First-principles data

r2SCAN+rVV10 predicts that octafluorocyclobutane adsorbed on bare RuAl(110) (molecular adsorption, coverage 1.00 nm⁻²) has a closest nonbonded contact between adsorbate F and surface Ru of 2.98 angstrom.